First-principles data

AlNi2Mg (Fm-3m) was studied in DFT-PBEsol, where its incompressibility equals 134 GPa.